DFT results

1. amorphous 2:1:1 indium-gallium-zinc oxide, O atom (bonded to 3 In and 1 Zn; 2.84 Å from the defect) at an O vacancy (charge 0; the missing O was bonded to 4 In; nearest metals In at 1.7 Å, In at 1.9 Å, In at 2.4 Å, In at 2.7 Å and In at 3.6 Å): HSE06 on r2SCAN geometries (remark: such values missed their lab check; a learned potential made the glass) ¹⁷O quadrupolar coupling constant C_Q 3.09 MHz
2. aqueous-phase deprotonation step [MoOF(OH)2(H2O)2] → [MoOF(OH)3]⁻ + H2O + H⁺: ωB97M-V/SMD//B3LYP-D4 with 12 explicit outer waters (remark: this method missed its lab check; the method's mean absolute error on like measurements is 1.6 log units) pKa value at 25 °C 7.2, ΔrG° at 25 °C 41.0 kJ mol⁻¹
3. gaseous CHBrI2, name: bromodiiodomethane: ωB97M-V//ωB97X-D3(BJ) ΔE_relax (cation, neutral geometry → rearranged cation geometry) -0.30 eV, E(anion//anion) − E(anion//neutral) -0.72 eV
4. gaseous Pd(hfac)2, name: bis(hexafluoroacetylacetonato)palladium: r2SCAN-D4//ωB97X-D3(BJ) (remark: not checked against measurements) IE_v 8.99 eV, adiabatic ionization potential 9.04 eV, adiabatic electron affinity (EA_a) 2.48 eV, anion VDE 3.55 eV